Computed values

monoclinic Mo2TiS5Se (Cm), two-dimensional structure, number of layers: 1 / EV93 (remark: doubtful) / ionisation energy 5.56 eV
tetragonal Hg2Cd3S4Se (I-4m2), (100) surface, 4.2-Å-thick slab / DFT-r2SCAN / ionisation energy 5.73 eV
cadmium chloride (CdCl2), two-dimensional structure / DFT-PBEsol / ionisation energy 7.89 eV
Hf2S3Se (Pm), sheet, 2 layers / rVV10 / ionisation energy 6.14 eV